Calculated properties

Task: estimate the WC result for MnCr2 (Cmcm) ((010)-plane biaxial strain: -1.6%).
Answer: near-Fermi-level density of states (DOS, window half-width ≈ 0.2 eV) 1.222 states/eV per atom

Q: What does DFT-LDA give for Sn2S3 (R-3m)?
A: The near-Fermi-level density of states (DOS, window half-width ≈ 0.2 eV) is 0.292 states/eV per atom.

Task: estimate the HSE06 hybrid DFT result for Al2Y6O (Fm-3m) (remark: doubtful: the average over energy may be far from the value at the Fermi level itself, and can even change the other way).
Answer: near-Fermi-level density of states (DOS, window half-width ≈ 0.2 eV) 0.681 states/eV per atom

Task: estimate the rSCAN result for RuTi2ScN (I4/mcm).
Answer: near-Fermi-level density of states (DOS, window half-width ≈ 0.2 eV) 0.888 states/eV per atom

Task: estimate the DFT-LDA result for MoPt2-type Pt2V ((010)-plane biaxial strain: -2.25%).
Answer: near-Fermi-level density of states (DOS, window half-width ≈ 0.2 eV) 0.654 states/eV per atom and average Fermi velocity 4.982 10⁵ m/s

Q: What does WC give for Au (Im-3m)?
A: The near-Fermi-level density of states (DOS, window half-width ≈ 0.2 eV) is 0.287 states/eV per atom and the average Fermi velocity is 13.79 10⁵ m/s.

Task: estimate the HSE06 hybrid DFT result for CuGeP2 (I-42d) (+2% equibiaxial strain in (001), other strain components zero).
Answer: near-Fermi-level density of states (DOS, window half-width ≈ 0.2 eV) 0.441 states/eV per atom, strain-induced change in total energy 8.029 meV/atom and average in-plane stress (tensile positive) 3.347 GPa

Task: estimate the HSE06 hybrid DFT result for Al2Cu2NiRhHf2 (P-4m2).
Answer: near-Fermi-level density of states (DOS, window half-width ≈ 0.2 eV) 0.424 states/eV per atom

Task: estimate the AM05 result for Pt (platinum).
Answer: near-Fermi-level density of states (DOS, window half-width ≈ 0.2 eV) 1.778 states/eV per atom, average Fermi velocity 4.343 10⁵ m/s, Drude ħω_p (rms average over x, y and z) 8.969 eV and direction-averaged ρλ 3.403 10⁻¹⁶ Ω m²
Measurements on Pt (Fm-3m) find a plasma energy of 6.6 eV (300 K, infrared Drude fit).

Q: What does vdW-DF-cx give for Ag4V3 (P6/mmm) (keeping the V3Pd4 lattice)?
A: The near-Fermi-level density of states (DOS, window half-width ≈ 0.2 eV) is 0.824 states/eV per atom.

Q: What does WC give for RuSi (ruthenium monosilicide) (Pnma) (keeping the NiSi lattice)?
A: The near-Fermi-level density of states (DOS, window half-width ≈ 0.2 eV) is 0.653 states/eV per atom.

Task: estimate the HSE06 hybrid DFT result for Pt2As (I4/mmm).
Answer: near-Fermi-level density of states (DOS, window half-width ≈ 0.2 eV) 0.264 states/eV per atom and average Fermi velocity 10.09 10⁵ m/s

Q: What does r²SCAN+SOC give for HgLaS2 (Pmma) (keeping the LaAuS2 lattice)?
A: The near-Fermi-level density of states (DOS, window half-width ≈ 0.2 eV) is 0.632 states/eV per atom.

Task: estimate the DFT (PBEsol) result for Sc2PBi (P63/mmc) (at 1.5 GPa).
Answer: near-Fermi-level density of states (DOS, window half-width ≈ 0.2 eV) 0.653 states/eV per atom

Task: estimate the DFT (PBEsol) result for IrPt2Si3 (P4/mmm).
Answer: near-Fermi-level density of states (DOS, window half-width ≈ 0.2 eV) 0.458 states/eV per atom

Q: What does r2SCAN meta-GGA give for CuAuCa4 (I422) ((001)-plane biaxial strain: -2%)?
A: The near-Fermi-level density of states (DOS, window half-width ≈ 0.2 eV) is 0.657 states/eV per atom, the strain-induced change in total energy is 5.715 meV/atom and the average in-plane stress (tensile positive) is -1.586 GPa.